Simulation summary

optPBE-vdW run on AuCuInSn3 in P3m1, Bi substituting for Sn (site 4 of 6), 1 in 18 finished: density of states N(E) averaged over approximately E_F ± 0.4 eV = 0.389 states/eV per atom
SOGGA run on ScAgGa in P-6m2, Pd substituting for Ag, 16.7% Pd finished: density of states N(E) averaged over approximately E_F ± 0.4 eV = 0.634 states/eV per atom
DFT-PBEsol run on YbNi4P2 in P42/mnm, neutral Ni vacancy defect, 28 atoms per supercell, pure elements as reference finished: formation energy = 1.56 eV
DFT (r2SCAN) run on Mg3MoN3(001) slab in Cmcm, 6.7 Å thick film finished: density of states N(E) averaged over approximately E_F ± 0.2 eV = 0.237 states/eV per atom